Calculated properties

VTaNb2N4 (P-6m2), P-6m2 order with 18% unlike pairs
functional: LAK
average DOS within approximately ±0.4 eV of the Fermi level: 0.118 states/eV per atom